First-principles data

KAgBr2 (P4/nmm) by MACE-MPA-0+D3(BJ) (machine-learned potential) => volume 32.5 Å³/atom
In3GaSe2S2 (R3m, #160), biaxial ε_∥ = +1%, (0001) plane by rVV10 => lowest optical phonon at the zone centre (negative if imaginary) 21.10 cm⁻¹